First-principles data

We ran HISS on the (101̄1) face of La₄ZnAl₂ in R3̄m (13.4 Å film) and found that its density of states within about 0.2 eV of the Fermi level is 0.751 states/eV per atom.
When a (111) surface slab of Ti₃Ga (about 9 Å thick) is calculated with LDA, the density of states within about 0.2 eV of the Fermi level is 1.550 states/eV per atom.
When the (010) face of BaCaZn in C2/m (8.8 Å film) is calculated with PBEsol, the density of states within about 0.2 eV of the Fermi level is 1.178 states/eV per atom.
We ran r²SCAN+SOC on the (112̄0) face of Mo₂CSi in P6̄m2 (8.9 Å film) and found that its density of states within about 0.2 eV of the Fermi level is 0.489 states/eV per atom.
When the (110) face of Ru₂Co₂CuAl₅ in P4/mmm (6.3 Å film) is calculated with r2SCAN, the density of states within about 0.2 eV of the Fermi level is 0.574 states/eV per atom.
We ran HSE06 on the (101̄0) face of Ru₅Rh in R32 (8.1 Å film) and found that its density of states within about 0.2 eV of the Fermi level is 0.962 states/eV per atom.
When Mg₃HfNi₄ in P4/mmm is calculated with PBEsol, the density of states within about 0.2 eV of the Fermi level is 0.671 states/eV per atom.
When the (101̄0) face of Ag₅Se in P6̄2m (8.7 Å film) is calculated with PBEsol (remark: doubtful), the density of states within about 0.2 eV of the Fermi level is 0.234 states/eV per atom.
When the (10-10) surface of Y3PtPd2Sn3 in P-62m (19.3 Å film) is calculated with HSEsol, the density of states within about 0.2 eV of the Fermi level is 0.382 states/eV per atom.
When a (110) surface slab of Co₅Pt₄ (about 11 Å thick ({100} on the underlying cubic axes), with Cu for the outermost Co) is calculated with r2SCAN, the density of states within about 0.2 eV of the Fermi level is 0.618 states/eV per atom, the spin polarisation near the Fermi level is -50.30 % and the largest spin moment on one atom is 2.099 μB.
We ran r²SCAN+SOC on the (0001) face of Ca₄Pd₂Au in R3̄m (8.1 Å film) and found that its density of states within about 0.2 eV of the Fermi level is 0.629 states/eV per atom.
When the (001) face of CrGe₂ in Pnma (16.3 Å film) is calculated with LDA, the density of states within about 0.2 eV of the Fermi level is 0.435 states/eV per atom, the spin polarisation near the Fermi level is -2.77 % and the largest spin moment on one atom is 3.232 μB.
When the (0001) face of Pd₃Ni in P6₃/mmc (6.6 Å film) is calculated with r2SCAN (remark: doubtful: the cells may be in different spin or electronic states, so their differences needn't come from the stated change), the density of states within about 0.2 eV of the Fermi level is 1.274 states/eV per atom and the spin polarisation near the Fermi level is -66.57 %.
We ran optPBE-vdW on the (112̄0) face of RuCo₃ in P6̄m2 (5.1 Å film) and found that its density of states within about 0.2 eV of the Fermi level is 1.401 states/eV per atom, its spin polarisation near the Fermi level is -29.93 % and its largest spin moment on one atom is 1.816 μB.
When SrCuP in P-6m2 is calculated with r²SCAN-L, the density of states within about 0.2 eV of the Fermi level is 0.217 states/eV per atom and the mean Fermi velocity is 3.191 10⁵ m/s.
When a (001) surface slab of MgV₅Ru₆ (about 13 Å thick ({110} on the underlying cubic axes), with Ni for the outermost Ru) is calculated with HSE06, the density of states within about 0.2 eV of the Fermi level is 0.418 states/eV per atom, the spin polarisation near the Fermi level is 40.36 % and the largest spin moment on one atom is 2.390 μB.